Computed values

CuMg2GaSe4 (space group I-42m, #121), gallium vacancy defect / HSE06 hybrid DFT (remark: further charges may be stable) / E(1+/2+) - E_VBM: 0.16 eV / E_CBM - E(1+/2+): 2.06 eV / E(1-/1+) - E_VBM: 0.76 eV / E_CBM - E(1-/1+): 1.45 eV / E(2-/1-) - E_VBM: 1.25 eV / E_CBM - E(2-/1-): 0.96 eV
beta-GaS, substitutional phosphorus impurity at the sulfur site / r²SCAN+rVV10 with HSE06 band edges / acceptor ionization energy (1-/0): 0.56 eV / E_CBM - E(1-/0): 1.77 eV
Ag7PS6 (space group P213), F on S's site, site 12b at 0.11 0.62 0.12 / DD-RSH-CAM / E(1-/1+) - E_VBM: 1.86 eV / E_CBM - E(1-/1+): 0.42 eV
ordered In0.125Ga0.875N (space group Cm, #8), substitutional tin impurity at the indium site / r²SCAN with HSE06 band edges / E(0/1+) - E_VBM: 2.67 eV / donor ionization energy (0/1+): 0.02 eV
Ba2LaNbO6 (space group C2/m), Cr on Nb's site / HSE06 hybrid DFT (remark: further charges may be stable) / E(0/1+) - E_VBM: 0.81 eV / donor ionization energy (0/1+): 3.77 eV / acceptor ionization energy (1-/0): 1.47 eV / E_CBM - E(1-/0): 3.11 eV / E(2-/1-) - E_VBM: 2.28 eV / E_CBM - E(2-/1-): 2.30 eV
Ba3Al(BO3)3 (space group R-3), O vacancy, site 18f at 0.04 0.14 0.38 / HSE06 hybrid DFT / E(0/2+) - E_VBM: 3.97 eV / E_CBM - E(0/2+): 2.37 eV / acceptor ionization energy (1-/0): 5.68 eV / E_CBM - E(1-/0): 0.66 eV / E(2-/1-) - E_VBM: 6.10 eV / E_CBM - E(2-/1-): 0.24 eV
monoclinic Cu2SiS3, substitutional nitrogen impurity at the sulfur site, Wyckoff position 4a (0.39, 0.08, 0.14) / HSE06 hybrid DFT / acceptor ionization energy (1-/0): 0.13 eV / E_CBM - E(1-/0): 2.33 eV
Tl3VSe4 (space group I-43m, #217), substitutional cerium impurity at the thallium site / r²SCAN+rVV10 with HSE06 band edges / acceptor ionization energy (1-/0): 1.63 eV / E_CBM - E(1-/0): 0.68 eV
beta-Ga2O3 (space group C2/m, #12), substitutional tantalum impurity at the gallium site, Wyckoff position 4i (0.34, 0, 0.19) / r²SCAN with HSE06 band edges (remark: further charges may be stable) / E(1+/2+) - E_VBM: 3.27 eV / E_CBM - E(1+/2+): 0.91 eV
HgCd2Te3 (space group Cmc21), Te on Cd's site / HSE06 hybrid DFT / E(1+/2+) - E_VBM: 0.15 eV / E_CBM - E(1+/2+): 0.91 eV / E(0/1+) - E_VBM: 0.27 eV / donor ionization energy (0/1+): 0.79 eV
TbSF (space group P4/nmm), Cl on S's site / HSE06 hybrid DFT (remark: 4f levels left out) / E(0/1+) - E_VBM: 2.15 eV / donor ionization energy (0/1+): 0.02 eV
chalcopyrite ZnGeP2, phosphorus antisite on the zinc site / DD-RSH-CAM / E(2+/3+) - E_VBM: 0.19 eV / E_CBM - E(2+/3+): 1.72 eV / E(1+/2+) - E_VBM: 0.49 eV / E_CBM - E(1+/2+): 1.42 eV / E(0/1+) - E_VBM: 1.24 eV / donor ionization energy (0/1+): 0.67 eV
SrIn2Se4 (space group Fddd, #70), selenium antisite on the indium site, Wyck. 32h, x/a = 0.09, y/b = 0.0, z/c = 0.95 / r²SCAN+rVV10 with HSE06 band edges (remark: further charges may be stable) / E(3-/1-) - E_VBM: 2.19 eV / E_CBM - E(3-/1-): 0.36 eV
tetragonal Ba2YTaO6, substitutional nitrogen impurity at the oxygen site, on the 4e position, fractional coordinates 0, 0, 0.26 / DD-RSH-CAM (remark: further charges may be stable) / E(2+/3+) - E_VBM: 1.73 eV / E_CBM - E(2+/3+): 4.59 eV / E(1+/2+) - E_VBM: 2.54 eV / E_CBM - E(1+/2+): 3.78 eV / E(0/1+) - E_VBM: 2.56 eV / donor ionization energy (0/1+): 3.76 eV
Ruddlesden-Popper Sr2TiO4 (space group I4/mmm), interstitial Ti / HSE06 hybrid DFT / E(3+/4+) - E_VBM: 3.46 eV / E_CBM - E(3+/4+): 0.06 eV
CuGa2AsTe2 (space group I-4m2, #119), substitutional silicon impurity at the gallium site / r²SCAN+rVV10 with HSE06 band edges / E(0/1+) - E_VBM: 0.92 eV / donor ionization energy (0/1+): 0.03 eV